Computed values

1. HfZrO4 (HZO) (Pc, monoclinic), La–H complex (La_Zr–H_i), compositionally ordered alloy: DFT-HSE06 (remark: the host may rearrange around La_Zr–H_i(+2)) net spin moment at charge +2 2 μ_B